Simulation summary

Within r2SCAN+U+rVV10, Mn2Sb3O5I3 (P-1) is found to have an effective mass of holes at 6° to the bc-plane normal of 2.5 mₑ, a hole mass 14° off the c-axis of 5.8 mₑ and an effective mass of holes at 8° to the b-axis of 25 mₑ.
Within DFT (r2SCAN), ErMoO₄Br (P1̄) is found to have a hole effective mass along the a axis of 0.38 mₑ.
Within DFT (r2SCAN), HgHF₃ (P2₁/c) is found to have a hole mass 3° off the c-axis of 2.3 mₑ, a m*h,b of 7.1 mₑ and an effective mass of holes at 3° to the bc-plane normal of 30 mₑ.
Within r2SCAN+rVV10, C₁₇H₁₆ClN₂O₂P (P1̄) is found to have an effective hole mass along a direction 13° from the a axis of 1.8 mₑ and a hole mass 14° off the (010) normal of 7.6 mₑ.
Within DFT (r2SCAN), Ac2IF5 (Immm) is found to have a hole effective mass along the a axis of 0.47 mₑ and an effective hole mass along the crystallographic c axis of 35 mₑ.
LaAgSe₂ (P4̄2₁m) was studied in r2SCAN+rVV10, where its hole eff. mass (ab plane) equals 0.82 mₑ and its effective hole mass along the crystallographic c axis equals 0.56 mₑ.
BaGeSiS₄ (P2₁/m) was studied in r2SCAN+rVV10, where its m*h,b equals 0.57 mₑ, its hole effective mass at 33° from the normal to the ab plane equals 2.5 mₑ and its effective hole mass along a direction 33° from the a axis equals 28 mₑ.
Sr4SbNTe (Cmcm) was studied in r2SCAN+rVV10, where its effective hole mass along the crystallographic c axis equals 0.44 mₑ, its hole effective mass along the a axis equals 0.44 mₑ and its m*h,b equals 1.6 mₑ.
InGa2NpCl6 (R3) was studied in r2SCAN+rVV10, where its effective hole mass along the crystallographic c axis equals 11 mₑ.
Within DFT (r2SCAN), Ca₂YNbO₆ (C2/m) is found to have a hole effective mass at 8° from the normal to the ab plane of 3.4 mₑ, a m*h,b of 3.9 mₑ and an effective hole mass along a direction 8° from the a axis of 5.5 mₑ.
YCuS2 (R-3m) was studied in r2SCAN+rVV10, where its hole eff. mass (ab plane) equals 0.95 mₑ and its effective hole mass along the crystallographic c axis equals 0.51 mₑ.
Within DFT (r2SCAN), Sr₃(BO₃)₂ (Pnnm) is found to have an effective hole mass along the crystallographic c axis of 1.8 mₑ, a m*h,b of 6.1 mₑ and a hole effective mass along the a axis of 6.6 mₑ.
Within DFT (r2SCAN), α-Zn₃(PO₄)₂ is found to have a m*h,b of 2.7 mₑ, a hole effective mass at 3° from the normal to the ab plane of 3.6 mₑ and an effective hole mass along a direction 3° from the a axis of 15 mₑ.
Within r2SCAN+rVV10, Tl₄SnTe₃ (I4/mcm) is found to have a hole eff. mass (ab plane) of 0.27 mₑ and an effective hole mass along the crystallographic c axis of 0.19 mₑ.
Within r2SCAN+rVV10, La₂PdTe₃ (Pnma) is found to have a m*h,b of 0.26 mₑ, a hole effective mass along the a axis of 0.63 mₑ and an effective hole mass along the crystallographic c axis of 4.3 mₑ.
Within DFT (r2SCAN), adamite (Zn₂(AsO₄)(OH)) is found to have a m*h,b of 1.4 mₑ, an effective hole mass along the crystallographic c axis of 2.9 mₑ and a hole effective mass along the a axis of 6.2 mₑ.
Cs₃EuSb₂O₆ (P3̄m1) was studied in DFT (r2SCAN), where its hole eff. mass (ab plane) equals 4.1 mₑ and its effective hole mass along the crystallographic c axis equals 2.8 mₑ.
Gd2W2O9 (Cmcm) was studied in DFT (r2SCAN), where its effective hole mass along the crystallographic c axis equals 28 mₑ, its hole effective mass along the a axis equals 33 mₑ and its m*h,b equals 40 mₑ.
Within r2SCAN+U, CuFeRhO₄ (C222₁) is found to have a m*h,b of 3.3 mₑ, an effective hole mass along the crystallographic c axis of 4.3 mₑ and a hole effective mass along the a axis of 5.4 mₑ.
Within r2SCAN+rVV10, Ca₂AuP (R3m) is found to have a hole eff. mass (ab plane) of 2.7 mₑ and an effective hole mass along the crystallographic c axis of 0.92 mₑ.
KSn₂VBr₈ (P1̄) was studied in r2SCAN+U+rVV10, where its hole effective mass at 13° from the normal to the ab plane equals 3.4 mₑ, its hole effective mass mh* at 13° to the [110] axis equals 5.6 mₑ and its hole effective mass mh* at 8° to the [11̄0] axis equals 22 mₑ.
TbHoZn₂As₂O₂ (P4mm) was studied in DFT (r2SCAN), where its hole eff. mass (ab plane) equals 0.28 mₑ and its effective hole mass along the crystallographic c axis equals 1.8 mₑ.
BaLu2CuO5 (Pnma) was studied in DFT (r2SCAN), where its hole effective mass along the a axis equals 8.7 mₑ, its m*h,b equals 11 mₑ and its effective hole mass along the crystallographic c axis equals 30 mₑ.
Within r2SCAN+rVV10, AlPSe₄ (P4̄2c) is found to have a hole eff. mass (ab plane) of 1.1 mₑ and an effective hole mass along the crystallographic c axis of 0.91 mₑ.